Computed values

Be1 N2 Si1 (No. 26); HSE06 hybrid DFT; calculated least direct gap 7.02 eV; density 3.28 g/cm³; energy above competing phases -137 meV/atom; vs measured: Be1 N2 Si1 (wurtzite, P63mc): density = 3.24 g/cm³ (X-ray density)
As1 Cu1 O4 Zn1 (No. 146); r2SCAN+U; volume 13.7 Å³ per atom
Nb1 O3 Ti1 (No. 148); r2SCAN meta-GGA; volume 11.0 Å³ per atom
Cu4GeO4 (I-4m2); r2SCAN+U; calculated least direct gap 1.47 eV